1. GaAl₂B₂N₅ (No. 8), magnesium replacing aluminum (site 1 of 2), doped with 12.5% magnesium: WC theoretical largest gap near EF 2.958 eV, theoretical electronic gap between occupied and empty levels 0.000 eV
2. ordered Ga₀.₄Al₀.₆As (No. 8), indium replacing gallium (site 2 of 2), 1 out of 6: HSE06@PBE theoretical largest gap near EF 1.740 eV, theoretical electronic gap between occupied and empty levels 1.740 eV
3. ZnAl₂O₄ spinel, silicon replacing aluminum, doped with 25% silicon: DFT (PBEsol) theoretical largest gap near EF 2.922 eV, theoretical electronic gap between occupied and empty levels 0.000 eV
4. Al₄PAs₂Sb (No. 111): PBEsol+D3(BJ) theoretical largest gap near EF 0.543 eV, theoretical electronic gap between occupied and empty levels 0.543 eV
5. ordered CdSe₀.₂₅Te₀.₇₅ (No. 160): DFT (PBEsol) theoretical largest gap near EF 0.302 eV, theoretical electronic gap between occupied and empty levels 0.302 eV
6. Ag₂GaAlO₄ (No. 164), silicon replacing gallium, 1 out of 4: DFT (PBE) theoretical largest gap near EF 0.900 eV, theoretical electronic gap between occupied and empty levels 0.000 eV
7. HgZnGa₄S₈ (No. 1), neutral vacancy on the sulfur sublattice (site 2 of 4), 28-atom supercell: DFT (PBE) theoretical largest gap near EF 1.580 eV, theoretical electronic gap between occupied and empty levels 1.580 eV
8. Mg₂SnGeN₄ (No. 7): HSE06@PBE theoretical largest gap near EF 2.814 eV, theoretical electronic gap between occupied and empty levels 2.814 eV
9. InGa₂AlO₆ (No. 8), neutral antisite indium on the gallium sublattice (4-fold site), 30-atom supercell: HSE06@PBE theoretical largest gap near EF 3.661 eV, theoretical electronic gap between occupied and empty levels 3.661 eV
10. MoW₂S₆, nanosheet: HSE06 hybrid DFT theoretical largest gap near EF 2.225 eV, theoretical electronic gap between occupied and empty levels 2.225 eV
11. HfSnO₄ (No. 65), in-plane biaxial strain of -0.75%, (001)-oriented, i.e. {001} in the tetragonal setting: HSE06@PBE theoretical largest gap near EF 4.247 eV, theoretical electronic gap between occupied and empty levels 4.247 eV
12. NaAuF₄ (No. 140), neutral vacancy on the fluorine sublattice, 24-atom supercell: DFT (PBE) theoretical largest gap near EF 1.753 eV, theoretical electronic gap between occupied and empty levels 0.770 eV
13. stannite Cu₂CdSnS₄: DFT (PBE) theoretical largest gap near EF 0.625 eV, theoretical electronic gap between occupied and empty levels 0.000 eV; vs measured: optical gap 1.37 eV
14. AlGaP₂Se₈ (No. 5), chlorine replacing selenium (site 3 of 4), doped with 12.5% chlorine: r2SCAN+D4 theoretical largest gap near EF 1.035 eV, theoretical electronic gap between occupied and empty levels 0.433 eV
15. SrMgSe₂ (No. 166), silver replacing strontium, biaxially strained by -1.5% in the (0001) plane ({111} in cubic notation), substituted fraction 1/7: PBEsol+D3 theoretical largest gap near EF 2.096 eV, theoretical electronic gap between occupied and empty levels 0.000 eV
16. InGa₂N₃ (No. 156): PBE0@PBE theoretical largest gap near EF 2.075 eV, theoretical electronic gap between occupied and empty levels 2.075 eV